{"compound": "Mo segregated to the coincidence interface between Ir(111) and N-terminated wurtzite AlN(000-1)", "system": "most stable site, one solute atom per 0.77 nm², matched at 4:3 surface cells, rotated by 30°, AlN strained by 1% and 1%", "method": "r2SCAN meta-GGA", "remark": "an idealized interface, with no sites tried inside the AlN", "d_min(Mo-Ir) at the Mo solute [Å]": 2.61, "q_Bader of the Mo solute [e]": 1.24, "on-site moment of the Mo solute by Hirshfeld population analysis [μB]": 0.00, "Voronoi cell volume of the Mo solute [Å³]": 13.9}